{"formula": "RhSi (rhodium silicide)", "sg": "No. 62", "case": "off-stoichiometric, +0.2 at.% Rh", "xc": "r2SCAN + dilute-defect thermodynamics", "remark": "this method missed its lab check on diffusion in compounds; a lower path may exist", "E_a^eff (V_Rh, a axis, 300 °C), formation + migration [eV]": 6.43, "Arrhenius activation energy of D_a for the Rh antisite-vacancy pair at 300 °C, including defect formation and migration [eV]": 1.54, "Arrhenius activation energy of D_a for the Si antisite-vacancy pair at 300 °C, including defect formation and migration [eV]": 12.25, "total effective activation energy along a for diffusion by vacancy pairs (divacancies) at 300 °C, formation plus migration [eV]": 4.99, "Q_eff (E_f + E_m) for diffusion via Rh interstitials, ∥ a, 300 °C [eV]": 3.69, "Q_eff (E_f + E_m) for diffusion via Si interstitials, ∥ a, 300 °C [eV]": 5.98}
{"formula": "Rh2Si (rhodium silicide)", "sg": "No. 62", "case": "off-stoichiometric, +0.2 at.% Rh", "xc": "RPBE + dilute-defect thermodynamics", "remark": "the same calculation in r2SCAN missed its lab check on diffusion in compounds", "effective activation energy for diffusion via Rh vacancies along the b axis at 300 °C (formation + migration) [eV]": 2.61, "apparent b-axis diffusion activation energy at 300 °C, Si antisite–vacancy complex mechanism, formation plus migration [eV]": 6.35, "Q_eff for Rh interstitial-mediated diffusion, ∥ b, 300 °C (E_f + E_m) [eV]": 3.67, "Q_eff for Si interstitial-mediated diffusion, ∥ b, 300 °C (E_f + E_m) [eV]": 4.90}